Computed values

G0W0 from r2SCAN, before the exciton predicts that magnesium mercury oxide (MgHgO2) [#166] has a one-shot GW bandgap before subtracting the exciton binding energy of 3.50 eV.
DFT (PBE) gives B2 TcV a ρ of 8.97 g/cm3, an energy above the lowest-energy combination of other phases of -208 meV per atom, a cohesive energy (E_coh) of 6.52 eV atom⁻¹ and an electronic density of states at the Fermi level N(EF) of 0.36 per eV per atom.
VASP (PBEsol with hybrid band edges) gives niobium-doped MoS2 containing 30 mol% WS2, with a dopant concentration of 10^20.7 cm⁻³, after growth in 10^−4 bar of hydrogen at 1100 °C and anion share 0.88 followed by annealing at 675 °C (remark: hydrogen from H2 or its compound with the anion, whichever gives it the lower chemical potential; in holes, at the solubility limit) a log10 of the doping limit per cubic centimeter of 20.55.
r2SCAN meta-GGA gives calcium mercury oxide (CaHgO2) [#166] an electronic part of the relative permittivity at the r²SCAN level of 3.96.
DFT (PBE) gives a (331) slab of CaScPd2 intermetallic [#225] a surface energy of 0.89 J m⁻².
r2SCAN meta-GGA gives calcium copper antimonide (CaCu5Sb) [#129] a heat of formation of -0.24 eV atom⁻¹.
DFT (PBE) predicts that a (001) slab of RbLu4In5 intermetallic [#123] has a surface energy of 0.23 J m⁻².
r2SCAN meta-GGA predicts that aluminum rhodium fluoride (AlRhF6) [#148] has a ρ of 4.56 g/cm3, an energy above the lowest-energy combination of other phases of 39 meV per atom and a cohesive energy (E_coh) of 4.59 eV atom⁻¹.
r2SCAN meta-GGA gives vanadium chromium boride (VCr2B4) [#71] a ρ of 5.76 g/cm3, an energy above the lowest-energy combination of other phases of 3 meV per atom, a cohesive energy (E_coh) of 5.78 eV atom⁻¹ and an electronic density of states at the Fermi level N(EF) of 0.60 per eV per atom.
r2SCAN meta-GGA gives NdNiSn2 intermetallic [#65] (remark: 4f moments left out) a magnetization M of 0.00 μB per atom.
r2SCAN ΔSCF energy and orbital transition dipole, with a fixed refractive index gives hBN with C on B(0,0) N(-1,-2) a radiative lifetime of 12.3 ns.
r2SCAN meta-GGA gives chalcopyrite BeCN2 a heat of formation of -0.47 eV atom⁻¹.
r2SCAN meta-GGA predicts that Ca3H2O4 [#166] has a magnetization M of 0.00 μB per atom.
Our DFT code (PBEsol) gives Ru: the Ru(0001) surface with 3 N and 3 H added, and 1 Ru removed, structure 73a78e an E − E_initial of -0.26 eV.
r2SCAN meta-GGA gives barium strontium oxide (BaSr4O5) [#87] a magnetization M of 0.00 μB per atom.
HSE06 hybrid DFT predicts that cesium sulfide (Cs3S5) [#1] has a computed direct gap Eg^dir of 2.55 eV.